Formula; Functional; Remark; Result
substitutional Zr on the W site next to Se vacancy in freestanding 2H-WSe₂ monolayer; r²SCAN+rVV10; -; most stable charge with Fermi level in mid gap -1 e
atomic oxygen adsorbed on a freestanding buckled honeycomb monolayer of antimony; r²SCAN+rVV10; -; most stable charge with Fermi level in mid gap 0.00 e
free-standing 2H-phase MoTe₂ monolayer with one Te atom replaced by CO; dielectric-dependent range-separated hybrid r²SCAN; -; "most stable charge with Fermi level in mid gap 0.00 e; highest stable charge 1 e; lowest stable charge -1 e"
an adatom of W on the S face on free-standing monolayer WSSe (Janus 2H); r²SCAN+rVV10; -; most stable charge with Fermi level in mid gap 0.00 e
vacancy of Se beside a vacancy of Se across the layer in free-standing monolayer 2H-MoSe2; rev-vdW-DF2; -; most stable charge with Fermi level in mid gap 0.00 e
Fe adsorbed on free-standing single-layer 2H-MoS₂; dielectric-dependent range-separated hybrid r²SCAN; a charge is only barely stable; "most stable charge with Fermi level in mid gap 1 e; highest stable charge 1 e; lowest stable charge -1 e"
Te-for-P substitution in suspended monolayer black phosphorus; r²SCAN+rVV10; -; most stable charge with Fermi level in mid gap 0.00 e
Ti_i (intralayer) in free-standing monolayer 1T-PtSe₂; dielectric-dependent range-separated hybrid r²SCAN; -; "most stable charge with Fermi level in mid gap 0.00 e; highest stable charge 1 e; lowest stable charge -1 e"